Computed values

With GGA-PBEsol, we obtain for Nb4Ir4Ga2BiSb (I-4) (+4.5% shear strain between [110] and [001]) a harmonic average of the effective mass of holes over crystal directions of 0.423 m0, an elastic strain energy of 9.278 meV/atom and a stress in shear of 3.477 GPa.
Calculations on ordered In0.875Ga0.125P0.25As0.75 (Pmm2, No. 25) with r²SCAN yield a harmonic average of the effective mass of holes over crystal directions of 0.066 m0.
With rev-vdW-DF2, we obtain for O2 P1 (Im-3, No. 204) a harmonic average of the effective mass of holes over crystal directions of 3.034 m0 and a median optical transition energy of 7.266 eV.
Calculations on Al3 As4 Ga4 Sb3 (Imm2, No. 44) with GGA-PBEsol (remark: doubtful: the gap is so narrow that the bands may be inverted) yield a harmonic average of the effective mass of holes over crystal directions of 0.085 m0.
With rev-vdW-DF2, we obtain for Ga2SnSi3O11 (P1) (on the lattice of Al2SnSi3O11) (remark: doubtful) a harmonic average of the effective mass of holes over crystal directions of 7.076 m0.
Calculations on sodium bismuth titanate (R3, No. 146) (-2.4% isotropic strain within the (0001) plane) with mBJ yield a harmonic average of the effective mass of holes over crystal directions of 2.523 m0.
Calculations on alpha-AgGaO2 (R-3m) (+0.75% biaxial strain in the (0001) plane) with HSE (remark: doubtful) yield a harmonic average of the effective mass of holes over crystal directions of 0.713 m0.
Calculations on La2 Mg1 O5 Pb1 (Immm, No. 71) with r²SCAN yield a harmonic average of the effective mass of holes over crystal directions of 0.926 m0.
With r²SCAN, we obtain for Mg1 S6 Se1 Zn6 (R3m, No. 160) (pressurized to 1 GPa) a harmonic average of the effective mass of holes over crystal directions of 0.469 m0.
Calculations on Br2 I1 Tl1 (P6_3/mmc, No. 194) with GGA-PBEsol yield a harmonic average of the effective mass of holes over crystal directions of 1.704 m0, a second-order elastic constant C11 of 10.19 GPa, a second-order elastic constant C12 of 9.26 GPa, a second-order elastic constant C13 of 13.47 GPa and a second-order elastic constant C33 of 26.52 GPa.
With r²SCAN, we obtain for ordered MgSn0.5Si0.5As2 (I-4, No. 82) (-2% isotropic strain within the (100) plane) a harmonic average of the effective mass of holes over crystal directions of 0.316 m0, a median optical transition energy of 4.261 eV, an elastic strain energy of 5.538 meV/atom and an average in-plane stress (tensile positive) of -1.763 GPa.
Calculations on Sb2 Sc4 Se9 (Cm, No. 8) with r²SCAN+D3(BJ) yield a harmonic average of the effective mass of holes over crystal directions of 0.893 m0.
Calculations on higher manganese silicide Mn4Si7 with HISS (remark: doubtful) yield a harmonic average of the effective mass of holes over crystal directions of 1.503 m0.
With MGGAC, we obtain for C5H11NO2 (P2_1/c, No. 14) (remark: doubtful) a harmonic average of the effective mass of holes over crystal directions of 5.067 m0.
With rMS-RPBEl, we obtain for Se2 Sr2 Te1 (I4/mmm, No. 139) (pressurized to 4 GPa) a harmonic average of the effective mass of holes over crystal directions of 0.528 m0.
With r²SCAN, we obtain for Cr1 H6 Li3 (C2/m, No. 12) a harmonic average of the effective mass of holes over crystal directions of 0.756 m0 and a highest spin moment of any atom of 2.973 μB.